* Ga_Al near the Al2O3/GaN(0001) interface, 4.8 Å into the amorphous Al2O3 from interface 1, the Ga face, (0001), of GaN against Al2O3, at a site bonded to 4 O: HISS (remark: one site in one model; a metastable level in HSE06; the same calculation in HSE06 missed its lab check) energy of the -1/-2 transition level relative to the valence-band edge of GaN 3.46 eV
* C replacing N near the interface of SiO2 on the polar GaN surfaces, 3.9 Å into the GaN from interface 1, the Ga face, (0001), of GaN against SiO2: r2SCAN meta-GGA (remark: one site in one model; one charge is only metastable; the same calculation in HSE06 missed its lab check) energy of the +1/0 transition level relative to the valence-band edge of GaN -0.17 eV
* an N vacancy with added F near the interface of Si3N4 on the polar faces of GaN, 6.0 Å into the GaN from interface 2, the N face, (000-1), of GaN against Si3N4: HSE06 hybrid DFT (remark: one site in one model; a metastable level; this method missed its lab check) energy of the +2/+1 transition level relative to the valence-band edge of GaN 2.88 eV, energy of the +1/0 transition level relative to the valence-band edge of GaN 2.32 eV